First-principles data

- O_N in the TiN(001)/a-SiO2/TiN(001) stack with 1.7 excess O per nm², located in the electrode at a distance of 4.2 Å from interface #2, CN = 6 (Ti), areal concentration 8.6×10¹³ cm⁻²: HSE06 (remark: one site in one model) QTAIM atomic charge of O -1.49 e
- second transition state in the aqueous cleavage of the Si-H bond of Si(SiH3)F2-H (a cluster model of silicon) by F⁻, 3 further explicit waters, etchant at 1 mol/L, associative path; at this point: Si-H breaks and 3 H transfers: B3LYP-D4/C-PCM Si–H distance to the leaving group 1.637 Å, unsigned wavenumber of the imaginary mode 371 cm-1
- unimolecular gas-phase decomposition of ZnF(NH2) to ZnF + NH2: ωB97M-V//ωB97X-D3(BJ) (remark: not checked against measurements) D_0 3.52 eV
- InGaZnO4 quenched into the amorphous state at 3 K ps⁻¹, H atom (of a hydroxyl; nearest O at 0.972 and 2.03 Å; its O has Zn at 1.97 Å (which has 4 O), Zn at 1.99 Å (5 O)) at interstitial H (charge +1; as a hydroxyl; nearest metals Zn at 2.4 Å, Zn at 2.5 Å, In at 2.7 Å, Ga at 2.7 Å and Zn at 2.8 Å): HSE06 on r2SCAN geometries (remark: such values missed their lab check, which had only other elements; a learned potential made the glass; includes a lasting rearrangement of the glass) ²H C_Q 0.275 MHz, electric field gradient asymmetry parameter 0.08
- ordered Hf0.5Zr0.5O2 (space group Pc), Pt atom occupying a Hf lattice site (Pt_Hf), M_tot = 0 μ_B at q = 0, M_tot = 1 μ_B at q = -1: HISS + one-dimensional multiphonon theory with HSE06 coupling (remark: the host also self-traps holes; other routes probably dominate; depends on where the coupling is taken; such values missed their lab check badly, and real capture can be far faster) hole capture cross-section σp at room temperature via direct multiphonon emission, defect charge q = -1 before capture 1.2e-20 cm²
- pristine (010) facet of Pnma NiSi (smallest lattice constant b), surface Ni atom (bonded to H and 4 Si, and to Si of the adsorbate; 0.1 Å below the adsorbate-free surface's top heavy atom) beside reacted SiH2 (split into SiH (on Ni and Si) and H (on Ni)), at a coverage of 0.89/nm²: r2SCAN ΔSCF on r2SCAN+rVV10 geometries (remark: its lab check passed, but had no case like this; the thin slab distorts; the surface is metastable, as it has a lower form; its calibration, in a metal, may not carry over; other products may be lower) Ni 2p3/2 binding energy (referenced to the Fermi level, calibrated to one measured line) 853.01 eV
- polar orthorhombic (Pca21) Hf0.5Zr0.5O2 with Al on 6.25% of the cation sites and Ta on 6.25% of the cation sites, stress-free, one quasi-random Hf14Zr14Al2Ta2O64 cell: r2SCAN+rVV10 volume per cation site 33.07 Å^3, average anion off-centring along the polar direction, relative to the fluorite sites 0.257 Å
- non-crystalline Si3N4 with 4.3 surface NH2 and 4.3 surface NH per square nanometer, reaction N-H* + WCl5 → N-WCl4* + HCl at a full inhibitor layer of acetylacetone (enol) (bound by Hacac + NH2* → C5H7O2* + NH3; 3.4 per nm²), less one molecule per cell,, 10 Pa gas pressure, 1.16 nm² cell: transition-state theory on HSE06-D3(BJ)//r2SCAN+rVV10 (remark: not checked against measurements; from a constrained structure, not a true saddle; its edge-sharing tetrahedra may be unusually reactive; one patch of a glass that a learned potential made; the slab has a lower form; the true top may be higher; with estimated vibrations) Arrhenius activation energy for reaction from the adsorbed state (400 °C) 1.92 eV, log10(k/s⁻¹) from the adsorbed state at 400 °C -1.1, log10 of the reaction probability per surface collision at 400 °C -7.7
- a-Ta2O5 with an OH site density of 4.7 sites/nm², reaction O-H* + Ru(tmm)(CO)3 → O-Ru(CO)3(tmm·H)* (Ru(tmm)(CO)3 = tricarbonyl(trimethylenemethane)ruthenium) at a full inhibitor layer of acetic acid (bound by AcOH + OH* → C2H3O2* + H2O; 3.9 per nm²), less one molecule per cell,, 10 Pa gas pressure, 1.27 nm² cell: transition-state theory on r2SCAN+rVV10 (remark: not checked against measurements; one patch of a glass that a learned potential made; the product can fall back, so it assumes a further step that takes 1 s; the slab has a lower form; with estimated vibrations) log10 of the net rate per site in s⁻¹ at 150 °C, ignoring competing reactions -6.1, log10 of the net rate per site in s⁻¹ at 250 °C, ignoring competing reactions -7.6, log10 of the net rate per site in s⁻¹ at 350 °C, ignoring competing reactions -8.7
- gaseous ZrF4(NH3), name: amminetetrafluorozirconium: ωB97X-D3(BJ) stockholder (Hirshfeld) charge on Zr 0.90 e, Hirshfeld net atomic charge on each fluorine -0.29 e, Hirshfeld partial charge of the ammonia ligand 0.26 e
- bare W(110) surface, H2 adsorbed on a full inhibitor layer of trimethoxy(propyl)silane (bound by Si(nPr)(OMe)3 → SiC5H13O2* + CH2O* + ½ H2; 2.0 per nm²), simulation cell cross-section 1.48 nm²: r2SCAN+rVV10 (remark: the reference surface relaxed to a lower form) shortest H–H distance between the molecule and the surface 2.58 Å, net molecular charge in the adsorbed state (Bader partitioning) 0.00 e
- MoS2 monolayer with Cl on 1.4 S sites per nm², reaction S(surface) + HCl(g) + 1/2 H2(g) → Cl(surface) + H2S(g), 1.40 nm^2 surface supercell: rev-vdW-DF2//r2SCAN+rVV10 (remark: not checked against measurements) coverage-averaged reaction energy, 0 → this coverage 1.82 eV
- amorphous-phase Ga2O3, Ga atom (bonded to 5 O; 2.41 Å from the defect) at interstitial H (charge -1; as a hydroxyl; nearest metals Ga at 2.4 Å, Ga at 2.4 Å, Ga at 2.8 Å, Ga at 3.0 Å and Ga at 3.3 Å): LAK on r2SCAN geometries (remark: such values missed their lab check; a learned potential made the glass; metals trap two of the electrons, and in HSE06 such forms are almost never as stable as charge +1; includes a lasting rearrangement of the glass) ⁷¹Ga quadrupole coupling constant (C_Q) 20.3 MHz
- extra Al atom in borophosphosilicate glass at a 3:2:14 ratio of B to P to Si, 0 charge state, average over supercells: r2SCAN (remark: not checked against measurements; the glass is a bond-switching model; charge or spin leaves the guest in some cells; a saddle is unconfirmed; a lower path may be missing) effective migration barrier over 10 Å, measured from the lowest site 5.17 eV
- a-SiO2 terminated by OH at an areal density of 4.1 nm⁻², band of the rock of CH3 bonded to Si (the 2nd highest in wavenumber of 3 such; one mode per cell) at the reacting site before the step O-H* + O-SiMe2(NMe2)* → (O)2SiMe2* + HNMe2 (earlier: SiMe2(NMe2)2 binds at O-H and loses NMe2 as HNMe2), supercell cross-section 1.5 nm²: r2SCAN+rVV10 (remark: such values missed their lab check in r2SCAN+rVV10; one small patch, and a learned potential made the glass) harmonic vibrational frequency 743 cm-1, vibrational wavenumber in the harmonic approximation with hydrogen exchanged for deuterium 574 cm-1
- gaseous TaClBr4⁻, doublet, anion of: tetrabromochlorotantalum: ωB97X-D3(BJ) stockholder (Hirshfeld) charge on Ta 0.35 e, stockholder (Hirshfeld) charge on Cl -0.20 e, algebraically smallest Hirshfeld charge of an individual bromine atom -0.33 e, max. Hirshfeld charge on one Br atom -0.24 e, Hirshfeld spin population on the Ta atom 0.78, Hirshfeld spin population on the Cl atom 0.00
- N on O's site in a stack of orthorhombic Hf0.5Zr0.5O2 between W(001) electrodes with 6.0 more O per nm², interface 2, 9.1 Å between the site and the outermost electrode plane, in o-phase Hf0.5Zr0.5O2, nearest neighbours 2 Hf and 1 Zr, 7.5·10¹³ cm⁻²: LAK (remark: one site in one model; not checked against measurements) formation energy at the metal gate Fermi level, chemical potentials from N2 and O2 molecules 3.86 eV
- gaseous CrCl2, name: chromium dichloride: binary-encounter-Bethe (BEB) theory on Hartree-Fock orbitals with an ωB97M-V threshold (remark: not checked against measurements; Hartree-Fock's electronic state may differ from DFT's) Maxwellian electron-impact ionization rate coefficient at Te = 2 eV 1.8e-16 m³/s, Maxwellian electron-impact ionization rate coefficient at Te = 3 eV 1.8e-15 m³/s, Maxwellian electron-impact ionization rate coefficient at Te = 5 eV 1.3e-14 m³/s, Maxwellian electron-impact ionization rate coefficient at Te = 10 eV 6.8e-14 m³/s
- polar orthorhombic HfO2 (space group 29) with cation-site Ca at 3.12% and compensating O vacancies on 1.56% of the O sublattice, -2% biaxially strained (111) film, disorder represented by a single Hf31CaO63 SQS, concerted polarization flip, polar and spacer layers exchanging roles: LDA (remark: the same calculation in r2SCAN+rVV10 missed its lab check; real films switch at far lower fields) forward-switching intrinsic Ec, from the steepest gradient of the energy–polarization path 13.0 MV/cm, theoretical intrinsic coercivity from the steepest slope of the polarization-reversal path, backward 10.0 MV/cm
- single Ta atom on freestanding 1T-TiS2 monolayer with two S vacancies at nearest sites on opposite faces, at the first-order saddle point of the penetration path: r2SCAN+rVV10 magnitude of z relative to the sheet midplane 0.19 Å, Bader effective charge of Ta, positive for electron loss 1.16 e, Hirshfeld moment on Ta 1.27 Bohr magnetons, total spin moment M_tot 5 Bohr magnetons, distance of closest approach between Ta and S atoms 2.42 Å, distance of closest approach between Ta and Ti atoms 2.74 Å
- AsH2⁺ + SH⁻ channel in the electron-impact ion-pair dissociation of gas-phase AsH2(SH): B2GP-PLYP-D3(BJ)//ωB97X-D3(BJ) (remark: not checked against measurements) 0 K thermochemical threshold energy 9.67 eV
- gas-phase addition MoO2(acac)2 + NH3 → MoO(acac)2(NH2)(OH), acac: acetylacetonate: transition-state theory with Eckart tunneling on PBE0-D3(BJ)//ωB97X-D3(BJ) (remark: not checked against measurements; may be far slower at low pressure) base-10 logarithm of the limiting high-pressure rate constant k∞ in cm³ molecule⁻¹ s⁻¹ at 100 °C -32.0, base-10 logarithm of the limiting high-pressure rate constant k∞ in cm³ molecule⁻¹ s⁻¹ at 200 °C -28.4, base-10 logarithm of the limiting high-pressure rate constant k∞ in cm³ molecule⁻¹ s⁻¹ at 300 °C -25.9, base-10 logarithm of the limiting high-pressure rate constant k∞ in cm³ molecule⁻¹ s⁻¹ at 400 °C -24.1
- hydroxylated m-ZrO2(-111) surface (4.5 bridging OH/nm²), HfCl4 adsorbed, 10 Pa gas pressure, 1.33 nm² cell: transition-state theory on HSE06-D3(BJ)//r2SCAN+rVV10 (remark: not checked against measurements; includes a rearrangement of the surface) log10 of the equilibrium fractional coverage of the molecular (non-dissociated) precursor state at 250 °C, ignoring its reactions 0.0
- two-atom system of uncharged V and Cs in free space, most stable electronic state found: scalar-relativistic r2SCAN relative energy E_rel of the second-lowest vs. the lowest electronic configuration found at 2.6 Å 0.24 eV, relative energy E_rel of the second-lowest vs. the lowest electronic configuration found at 2.8 Å 0.02 eV